Calculations on TaV2C2 (R-3m, No. 166) with r²SCAN yield a density of 9.207 g/cm³, a mean distance to the nearest neighbour of 2.061 Å, a lattice constant a of 3.020 Å, a lattice constant c of 21.02 Å and a mean distance from the Ta site to its 6 nearest neighbours of 2.217 Å.
Calculations on BiSbSe2Te (P21/m, No. 11) (at 1 GPa) with r2SCAN+D3(BJ) yield a longest distance from Sb to its first shell of neighbours of 2.759 Å and a change in volume of -2.999 %.
Calculations on VCuAl (P4/nmm, No. 129) with HSE06 yield a calculated band gap of 0.00 eV.
Calculations on TiMnTe4 (P-3m1, No. 164) (at 1 GPa) with rev-vdW-DF2 yield a density of states within about 0.2 eV of the Fermi level of 0.637 states/eV per atom, a spin polarisation near the Fermi level of -18.54 % and a largest spin moment on one atom of 2.886 μB.
Calculations on RbAcS2 (P63/mmc) with SevenNet-0 (machine-learned potential) (remark: without LO-TO splitting) yield a highest zone-center phonon frequency of 237 cm⁻¹.
Calculations on PbCdSe2 (P4/nmm) with GAM (remark: doubtful) yield a mean electronic relative permittivity of 13.72 and a long-wavelength refractive index (mean over directions) of 3.704.
Calculations on InScY4Sb6 (Cm, No. 8) with HSE06 yield a calculated band gap of 0.00 eV.
With MACE-MPA-0 (machine-learned potential), we obtain for Ca4YScS6 (C2/m, No. 12) a formation energy of -2.04 eV per atom.
Calculations on Na2CaSnBr6 (R3, No. 146) with vdW-DF yield a volume of 34.2 Å³ per atom.
Calculations on InMnGaF6 (P312, No. 149) ((0001)-plane biaxial strain: +3%) with HSE06 (remark: doubtful: two programs disagree under PBEsol) yield a lattice constant c of 5.756 Å, a mean distance to the nearest neighbour of 2.048 Å, a shortest distance from F to its first shell of neighbours of 1.918 Å and a strain normal to the (0001) plane of -3.545 %.
Calculations on TaWRe2P4 (Fmm2, No. 42) with PET-OMat-S (machine-learned potential) (remark: without LO-TO splitting) yield a highest zone-center phonon frequency of 431 cm⁻¹.
Calculations on TiNbAl (Imm2, No. 44) with r2SCAN+SOC (remark: doubtful: it includes the strain energy of another functional's geometry) yield a formation energy of -0.27 eV per atom.
With PBEsol, we obtain for ScSbSe3 (P21/m, No. 11) a volume of 26.5 Å³ per atom.
With PBEsol, we obtain for YTiZr (P3m1, No. 156) (in the unit cell of YScZr) a mean distance to the nearest neighbour of 3.089 Å and a mean distance from the Ti site to its 12 nearest neighbours of 3.221 Å.
Calculations on NaCuO (I4/mmm, No. 139) with r²SCAN (remark: without LO-TO splitting) yield a highest zone-center phonon frequency of 605 cm⁻¹.
Calculations on wolframite-type scandium tantalate ((010)-plane biaxial strain: +0.75%) with r²SCAN yield a calculated band gap of 4.58 eV.